Simulation summary

| Crystal | Space group | Theory | Remark | Result | measured |
|---|---|---|---|---|---|
| layered perovskite Pr2Ti2O7 | - | HSE06 | 4f levels left out | computed least direct gap 4.52 eV; computed band gap with spin-orbit coupling 4.51 eV | - |
| chalcopyrite CuAlS2 | - | HSE06 | - | computed least direct gap 3.15 eV; density 3.44 g/cm³; energy above competing phases -89 meV/atom | band gap 3.49 eV (chalcopyrite, 300 K, direct, electroreflectance), density 3.47 g/cm³ (chalcopyrite) |
| magnesium cadmium zinc oxide (MgCdZn2O4) | I-42m, No. 121 | HSE06 | - | computed least direct gap 2.48 eV | - |
| magnesium zinc oxide (Mg3ZnO4) | Pmn21, No. 31 | HSE06 | - | computed least direct gap 4.55 eV | - |